Calculated properties

Formula & Case & Method & Remark & Result \\
\hline
monolayer molybdenum disulfide/molybdenum(100) & - & r2SCAN+rVV10 with HSE06 band edges & the sheet didn't stay whole; this method failed a lab check: a barrier's change between two contacts, against spectra & Schottky barrier to the conduction band 0.729 eV; Schottky barrier to the valence band 1.349 eV \\
F-terminated diamond(100) contacted by dicobalt silicide & - & r2SCAN with HSE06 band edges & this method failed its lab check & Schottky barrier to the conduction band 1.59 eV; Schottky barrier to the valence band 3.71 eV \\
Pm-3m FeNi3(110) deposited on Fm-3m magnesium oxide (100) & - & r2SCAN+rVV10 with HSE06 band edges & this method failed a lab check: a barrier's change between two metals on one substrate & Schottky barrier to the conduction band 3.28 eV; Schottky barrier to the valence band 3.41 eV \\
gallium phosphide (110) contacted by nickel disilicide & - & r2SCAN with HSE06 band edges & this method failed a lab check: a barrier's change between two contacts on one III–V crystal; this method failed a lab check: a barrier's change between two nitrides or other such compounds on Si or Ge & Schottky barrier to the conduction band 1.23 eV; Schottky barrier to the valence band 1.00 eV \\
Ga2AsSb(001) contacted by nickel antimonide & - & r2SCAN with HSE06 band edges & this method failed a lab check: a barrier's change between two contacts on one III–V crystal; this method failed a lab check: a barrier's change between two nitrides or other such compounds on Si or Ge & Schottky barrier to the conduction band 0.20 eV; Schottky barrier to the valence band 0.22 eV \\
silicon(100) contacted by scandium monosilicide, with segregated Mg & - & r2SCAN with HSE06 band edges & this method failed its lab check & Schottky barrier to the conduction band 0.30 eV; Schottky barrier to the valence band 0.82 eV \\
InGaP2(001) contacted by zirconium nitride & - & r2SCAN with HSE06 band edges & this method failed a lab check: a barrier's change between two contacts on one III–V crystal; this method failed a lab check: a barrier's change between two nitrides or other such compounds on Si or Ge & Schottky barrier to the conduction band 0.71 eV; Schottky barrier to the valence band 1.03 eV \\
Fm-3m LaMg3(111) deposited on P63/mmc boron nitride (0001) & - & r2SCAN+rVV10 with HSE06 band edges & this method failed a lab check: a barrier's change between two metals on one substrate & Schottky barrier to the conduction band 0.81 eV; Schottky barrier to the valence band 4.70 eV \\
P42/mnm RuO2(110) on Pnnm RuSb2(010) & - & r2SCAN+rVV10 with HSE06 band edges & this method failed a lab check: a barrier's change between two metals on one substrate & Schottky barrier to the conduction band -0.12 eV; Schottky barrier to the valence band 0.64 eV \\
Pm-3m YPt3(110) deposited on Pmc21 AlInN2(100) [wurtzite (11-20)] & - & r2SCAN+rVV10 with HSE06 band edges & this method failed a lab check: a barrier's change between two metals on one substrate & Schottky barrier to the conduction band 0.96 eV; Schottky barrier to the valence band 1.55 eV \\
Pt(001) on Y2Si2O7(110) (thortveitite structure) & - & r2SCAN+rVV10 with HSE06 band edges & - & Schottky barrier to the conduction band 3.21 eV \\
diamond(100) contacted by copper monotelluride & - & r2SCAN with HSE06 band edges & this method failed its lab check & Schottky barrier to the conduction band 4.29 eV; Schottky barrier to the valence band 1.01 eV \\
Ni3Si on AlGaN2(000-1) & - & r2SCAN with HSE06 band edges & this method failed its lab check & Schottky barrier to the conduction band 1.65 eV; Schottky barrier to the valence band 2.53 eV \\
P-62m Pd2Si(10-10) on Fm-3m Li2S(110) & - & r2SCAN+rVV10 with HSE06 band edges & this method failed a lab check: a barrier's change between two metals on one substrate & Schottky barrier to the conduction band 1.75 eV; Schottky barrier to the valence band 2.58 eV \\
R-3m Bi(0001) on P63/mmc MoS2(0001) & - & r2SCAN+rVV10 with HSE06 band edges & this method failed a lab check: a barrier's change between two metals on one substrate & Schottky barrier to the conduction band 0.27 eV; Schottky barrier to the valence band 1.18 eV \\
Pm-3m VIr3(110) deposited on Imma Ca3GeO(001) & - & r2SCAN+rVV10 with HSE06 band edges & this method failed a lab check: a barrier's change between two metals on one substrate & Schottky barrier to the conduction band 0.69 eV; Schottky barrier to the valence band -0.08 eV \\
aluminum nitride (0001) contacted by BePd & - & r2SCAN with HSE06 band edges & this method failed its lab check & Schottky barrier to the conduction band 3.10 eV; Schottky barrier to the valence band 2.51 eV \\
O-terminated diamond(110) contacted by Zr2Cu & - & r2SCAN with HSE06 band edges & this method failed its lab check & Schottky barrier to the conduction band 2.86 eV; Schottky barrier to the valence band 2.44 eV \\
P-3m1 ZrTe2(0001) on P63mc BeO(10-10) & - & r2SCAN+rVV10 with HSE06 band edges & this method failed a lab check: a barrier's change between two metals on one substrate & Schottky barrier to the conduction band 6.03 eV; Schottky barrier to the valence band 3.57 eV \\
3C-SiC(110) contacted by ZrW2 & - & r2SCAN with HSE06 band edges & this method failed its lab check & Schottky barrier to the conduction band 0.73 eV; Schottky barrier to the valence band 1.49 eV \\
Ga in place of Si at the interface of PtSi(001) on Si(001) & 0.84×10¹⁴ per cm² & HSE06 hybrid DFT & an idealized interface; the same calculation in r2SCAN failed its lab check & electron injection barrier at the contact 0.99 eV; hole barrier height 0.16 eV \\
amorphous Al0.7B0.3O1.5/4H-SiC heterojunction & - & r2SCAN with hybrid band edges & a learned potential made the glass; this method failed a lab check: barrier for electrons & electron barrier height 1.66 eV \\
monolayer tungsten disulfide/tin(101) & - & r2SCAN+rVV10 with HSE06 band edges & this method failed a lab check: a barrier's change between two contacts, against spectra & Schottky barrier to the conduction band 0.506 eV; Schottky barrier to the valence band 1.561 eV \\
Si→Se substitution at the NiSi2(110)/Si(110) junction interface & 1.59×10¹⁴ per cm² & r2SCAN meta-GGA & an idealized interface; this method failed its lab check & electron injection barrier at the contact 0.22 eV; hole barrier height 0.56 eV \\
Si→P substitution at the NiSi2(110)/Si(110) junction interface & 1.59×10¹⁴ per cm² & r2SCAN meta-GGA & a nearly equal site gives another shift; an idealized interface; this method failed its lab check & electron injection barrier at the contact 0.06 eV; hole barrier height 0.72 eV \\
P-3m1 Ni2In3(0001) on P-421m BaSe3(100) & - & r2SCAN+rVV10 with HSE06 band edges & this method failed a lab check: a barrier's change between two metals on one substrate & Schottky barrier to the conduction band 1.56 eV; Schottky barrier to the valence band 0.29 eV \\
β-Ga2O3(001) contacted by Ca3Au & - & r2SCAN with HSE06 band edges & this method failed its lab check & Schottky barrier to the conduction band 0.08 eV; Schottky barrier to the valence band 4.11 eV \\
silicon(110) contacted by cobalt disilicide, with segregated Sn & - & r2SCAN with HSE06 band edges & this method failed its lab check & Schottky barrier to the conduction band 0.46 eV; Schottky barrier to the valence band 0.66 eV \\
Ir(001) on Li3PO4(110) (lithiophosphate structure) & - & r2SCAN+rVV10 with HSE06 band edges & - & Schottky barrier to the conduction band 4.86 eV \\
InGaP2(110) contacted by YGa2 & - & r2SCAN with HSE06 band edges & this method failed its lab check & Schottky barrier to the conduction band 0.54 eV; Schottky barrier to the valence band 1.20 eV \\
amorphous Ga0.6Si0.4O1.24N0.31/4H-SiC heterojunction & - & r2SCAN with hybrid band edges & a learned potential made the glass; this method failed a lab check: barrier for electrons & electron barrier height 0.401 eV \\
amorphous Hf0.8Si0.2O1.22N0.52/gallium nitride heterojunction & - & r2SCAN with hybrid band edges & a learned potential made the glass; this method failed a lab check: barrier for electrons & electron barrier height 1.459 eV \\